{"formula": "Zr on nitride planes Al·Al·Al·Al·Al·Al·Ga·Al·Al·Al·Al on GaN at −2.4% strain, In in channel plane 2", "xc": "LDA", "remark": "planes in order from the GaN", "average potential barrier height [eV]": 1.58, "smallest buckling amplitude among the nitride planes [angstrom]": 0.58, "depth of the 2DEG [angstrom]": 3.44}